DFT results

* Si(100)-(2×1), with one H on each dimer atom, etch step (*Si)2(*SiH)SiH + H2O(g) + H2O(g) → (*Si)2SiH(OH) + *SiH2 + H2O(g) (H2O breaking the Si-Si dimer bond, with a second H2O as the proton's relay), 1.18 nm² cell: r2SCAN+rVV10 zero-point correction to the activation barrier (from the adsorbed state) -0.02 eV, zero-point correction to the co-adsorption energy of both molecules before reaction 0.14 eV
* amorphous SiO2 with 4.1 F per nm², etch step (*O)3SiF + HF(g) → (*O)2SiF2 + *OH (HF breaking the Si-O back bond), at the Si that starts bonded to F at 1.56, O at 1.61, O at 1.62 and O at 1.64 Å, whose 1.64 Å bond breaks, 1.45 nm² cell: r2SCAN+rVV10 (remark: one patch of a glass that a learned potential made; one site of one small amorphous model; the surface is metastable, as it has a lower form) zero-point correction to the activation barrier (from the adsorbed state) -0.06 eV, zero-point correction to the transition-state energy (relative to the separated reactants) 0.00 eV, zero-point correction to the adsorption energy before reaction 0.07 eV, zero-point correction to the reaction energy (from the separated reactants to the product) 0.07 eV